According to PET-OMAD-S (machine-learned potential), Mo2 N2 Ru1 Ti1 (Imm2, No. 44) has a volume per atom of 11.5 Å³ per atom.